DFT results

V(CN2)F (space group Cmcm)
functional: r2SCAN+rVV10 shifted to the HSE06 gap
long-wavelength limit of the optical refractive index n∞: 2.33
electronic contribution to the dielectric constant: 5.41
index of refraction n for 589 nm light: 2.51
birefringence in the long-wavelength limit: 0.422
birefringence (λ = 589 nm): 0.607
Abbe no.: 7.3

TiGeSe4 (space group Cmc2_1)
functional: r2SCAN+rVV10
B0: 33 GPa

Hf5Ge3 (space group P63/mcm)
functional: DFT-r2SCAN
Hf 5d partial density of states at the Fermi level per eV per Hf atom: 0.51
Ge 4s partial density of states at the Fermi level per eV per Ge atom: 0.007
Ge 4p partial density of states at the Fermi level per eV per Ge atom: 0.074

Sc2CO (space group R-3m)
functional: DFT-r2SCAN
cell volume per atom: 12 Å³ per atom

Sc3Cu2Ga7 (space group R-3m)
functional: DFT-r2SCAN
real part ε1 of the complex permittivity for 633 nm light: 3.9
ε2 at 633 nm: 34

C30H40S2 (space group P-1)
functional: r2SCAN+rVV10
electron effective mass along an axis tilted 23 degrees from [110]: 0.81 m_0
electron effective mass along an axis tilted 17 degrees from [1−10]: 4.3 m_0

Ti3IrTe8 (space group R-3m)
functional: r2SCAN+rVV10
N(EF) including spin-orbit coupling: 0.42 per eV per atom

NaPbFeO4 (space group Pmc21)
functional: r2SCAN+U
electron band mass: 0.34 m_0

La3ScMg2 (space group P4/mmm)
functional: DFT-r2SCAN
remark: metallic, and in good metals electrons carry most of the heat
K/μ: 1.85
speed of sound (longitudinal): 3.65 km/s
transverse wave speed cT: 2.04 km/s
average sound velocity: 2.27 km/s
θD: 214 K
amorphous limit of the lattice thermal conductivity: 0.43 W/m·K

Pd2PtSe4 (space group Imma)
functional: DFT-r2SCAN
real part ε1 of the complex permittivity for 633 nm light: -1.5
ε2 at 633 nm: 21

Na3PdIn2O6 (space group C2/m)
functional: DFT-HSE06
theoretical lowest direct bandgap: 2.12 eV

La5Al4 (space group C2/m)
functional: DFT-r2SCAN
product of resistivity and electron mean free path along the least favourable axis: 34.6 ×10⁻¹⁶ Ω m²